Formula	Symmetry	Case	Theory	Remark	Result	experiment
cubic Hg3Cu	Pm-3m, no. 221	-	PBE	-	DOS within ~0.2 eV of E_F 0.337 states/eV per atom; ⟨v_F⟩ 10.94 10⁵ m/s	-
hcp Ru	P63/mmc	at 6 GPa	PBEsol	-	length of lattice vector a 2.674 Å; c 4.229 Å; theoretical density 12.82 g cm⁻³; mean NN distance 2.618 Å; shortest Ru–neighbor distance in the first coordination shell 2.618 Å; longest Ru bond length in the first coordination shell 2.674 Å	Ru (P63/mmc) at ambient pressure: a = 2.706, c = 4.28 Å (powder, 293 K, X-ray diffraction); Ru (hexagonal, P63/mmc) at ambient pressure: density 12.3 g/cm³ (298 K)
HfZrTi2O8	I-4m2	-	PBEsol	-	volume 12 Å³/atom	-
tetragonal NbTaLi2O6	P4mm, no. 99	-	PBE	-	min. optical phonon freq. at Γ (imag. as negative) 56.50 cm-1; ε_∞ (isotropic average) 4.520	-
monoclinic Ga3ScMg2O8	Cm, no. 8	-	LDA	doubtful	hole effective mass (harmonic mean over directions) 1.089 mₑ	-
ScGaSe2Te	R3m	-	PBE+D3(BJ)	-	volume 24 Å³/atom	-
Zn2SnS3	P-3m1	-	PBEsol	-	enthalpy of formation -0.5 eV/atom	-
rhombohedral Sn2ZnMgO6	R3, no. 146	-	SevenNet-l3i5 (machine-learned potential)	-	K_0 141 GPa	-
huntite-type Sc3YB4O12	-	-	MACE-MPA-0+D3(BJ) (machine-learned potential)	-	enthalpy of formation -3.2 eV/atom	-
monoclinic bismuth titanate (Bi4Ti3O12)	C2/m, no. 12	pressure: 4 GPa	PBE	-	electron effective mass m* 0.62 mₑ	-
monoclinic Sc2GeSiO7	Cm, no. 8	fixed In2GeSiO7 cell	r²SCAN	doubtful	hole effective mass (harmonic mean over directions) 2.460 mₑ	-
monoclinic Al5In2PAs6	Cm, no. 8	-	PBE	-	volume 25 Å³/atom	-